Computed values

r2SCAN+rVV10 predicts that rhombohedral KSc2HfTaN5 (R3m) has a computed electronic band gap of 0.00 eV. the Bethe-Salpeter equation (on r2SCAN's bands, from HSE06's gap) gives orthorhombic CrO3 (Ama2) (gap: HSE06) an E_opt (lowest bright exciton, band gap from HSE06) of 1.83 eV. r2SCAN+U predicts that trigonal NiGeTeO6 (P312) has an elastic shear modulus of 82 GPa and a tensile modulus of 211 GPa. r2SCAN+U gives the (001) surface plane of triclinic CuMn2AlO6 (P-1) (on: cation) (remark: with the H2O split) an energy of adsorption of H2O at a metal or metalloid ion site of -1.43 eV and a relative energy of adsorption ΔEad(CO) − ΔEad(H2O) at a surface metal or metalloid ion of -0.70 eV. hybrid DFT (HSE06) predicts that Mg7Zn3O10 (Cmmm) has a computed electronic band gap of 4.11 eV. hybrid DFT (HSE06) predicts that monoclinic Gd8Si4O19 (P21) has a bandgap calculated with spin–orbit coupling (SOC) of 4.05 eV. r2SCAN+U gives CaCu6HgW8O32 (C2) a calculated density of 7.88 g/cm^3 and an E_compound − E_competing phases of 26 meV atom⁻¹. the study of doping limits (r2SCAN+rVV10, against HSE06's band edges) predicts that trigonal ZrSeS (P-3m1) has an E_CBM − E_pin for n-type doping of -0.70 eV. r2SCAN+rVV10 gives the (101) surface plane of triclinic MoZn4In7Sn4Sb15Br (P1) a γ_surf of 0.58 J m⁻². DFT (r2SCAN) gives W3Al2Si4 (C2) a formation energy from the elements of -0.27 eV per atom. r2SCAN+rVV10 gives the (211) surface plane of cubic Rh2Pd6ZnIn7 (Fd-3m) a WF of 4.53 eV. hybrid DFT (HSE06) gives monoclinic Hg2Ta2O7 (C2/c) an atomic volume of 13.0 A^3/atom. hybrid DFT (HSE06) predicts that cubic Tb3SbSe3 (I4132) (remark: 4f levels left out) has a computed smallest direct gap of 0.75 eV and a bandgap calculated with spin–orbit coupling (SOC) of 0.56 eV. DFT (r2SCAN) predicts that monoclinic Al12Hf35N25 (C2/m) has an elastic shear modulus of 131 GPa and a tensile modulus of 323 GPa. DFT (r2SCAN) gives orthorhombic Ba2ZnO3 (Imm2) a magnetic moment of 0.00 μB/atom. r2SCAN+rVV10 predicts that triclinic CsSeS (P-1) has a formation energy from the elements of -0.83 eV per atom.